Within PET-MAD-S 1.6 (machine-learned potential), Pb2Ge2Se2TeS (space group P4/mmm) is found to have a ΔHf of -0.27 eV/atom. In₃GaH₁₂ (space group R3̄m, no. 166) was studied in SevenNet-0 (machine-learned potential), where its ΔHf equals 0.22 eV/atom.